Q: What does DFT (r2SCAN) give for SrAg₂GeO₄ (I222)?
A: The median photon energy of the optical transitions is 7.225 eV.

Task: estimate the GAM result for NiN₄H₆O₄ (C2/m) (pressure: 6 GPa).
Answer: median photon energy of the optical transitions 4.893 eV

Q: What does r2SCAN+D3(BJ) give for lutetium sulfide (Lu₂S₃) (Pnma)?
A: The median photon energy of the optical transitions is 5.987 eV.

Q: What does DFT-PBEsol give for AgAlSe2 (P-4m2) (+1.5% biaxial strain in the (001) plane)?
A: The median photon energy of the optical transitions is 4.759 eV, the energy relative to the unstrained structure is 1.808 meV atom⁻¹ and the average in-plane normal stress (+ tensile, − compressive) is 0.847 GPa.

Task: estimate the DFT (r2SCAN) result for zinc-blende MgSe (F-43m) (+3% biaxial strain in the (001) plane, other dimensions held).
Answer: median photon energy of the optical transitions 6.613 eV, energy relative to the unstrained structure 14.76 meV atom⁻¹ and average in-plane normal stress (+ tensile, − compressive) 2.871 GPa

Q: What does DFT-PBEsol give for ilmenite-type zinc metagermanate (R3̄) (biaxially strained by -2.25% in the (112̄0) plane, cell otherwise fixed)?
A: The median photon energy of the optical transitions is 9.909 eV, the energy relative to the unstrained structure is 14.65 meV atom⁻¹ and the average in-plane normal stress (+ tensile, − compressive) is -10.54 GPa.

Q: What does DFT (r2SCAN) give for K2SiBr6 (I4/m)?
A: The median photon energy of the optical transitions is 8.523 eV.

Task: estimate the r2SCAN+rVV10 result for Pb₂HgO₂Cl₂ (C2/m) (biaxially strained by +2.4% in the (010) plane, cell otherwise fixed).
Answer: median photon energy of the optical transitions 6.594 eV, energy relative to the unstrained structure 5.120 meV atom⁻¹ and average in-plane normal stress (+ tensile, − compressive) 1.717 GPa

Q: What does r2SCAN+D4 give for nitrogen (N) (C222₁) (pressure: 0.5 GPa)?
A: The median photon energy of the optical transitions is 12.10 eV.

Q: What does r2SCAN+D3(BJ) give for orthorhombic silicon disulfide (Ibam) (-1.5% (010) biaxial strain)?
A: The median photon energy of the optical transitions is 7.834 eV, the energy relative to the unstrained structure is 2.389 meV atom⁻¹ and the average in-plane normal stress (+ tensile, − compressive) is -1.020 GPa.

Q: What does DFT-PBEsol give for GaAl₂B₂P₅ (R3m) (with the lattice vectors of GaAl₂B₂As₅)?
A: The median photon energy of the optical transitions is 4.363 eV.

Task: estimate the DFT (r2SCAN) result for cubic thallium cadmium fluoride.
Answer: median photon energy of the optical transitions 8.218 eV

Task: estimate the DFT (r2SCAN) result for PbN₃Br (P2₁/m).
Answer: median photon energy of the optical transitions 5.494 eV

Q: What does mBJ give for lead(II) sulfide (PbS) (Cmcm)?
A: The median photon energy of the optical transitions is 3.921 eV.

Q: What does DFT (r2SCAN) give for CdBeZn₂S₄ (I4̄2m)?
A: The median photon energy of the optical transitions is 6.844 eV.

Task: estimate the DFT (r2SCAN) result for Ga₂AlB₂N₅ (Imm2).
Answer: median photon energy of the optical transitions 9.751 eV